{"formula": "Co2CrFe3O8", "sg": "R-3m", "case": "under biaxial strain of -0.75% in the (0001) plane", "xc": "PBE", "volume [Å3/atom]": 10.3}
{"formula": "RbLaS2", "sg": "R-3m", "case": "-1.6% uniaxial strain along [0001]", "xc": "r2SCAN", "mh* (harmonic average over directions) [m₀]": 0.731}